| crystal | symmetry | theory | electronic specific heat coefficient γ [mJ/(mol K²)] |
|---|---|---|---|
| AlMn6Nb2Ti3 | P-3m1 | PBEsol with the coupling to phonons | 44.28 |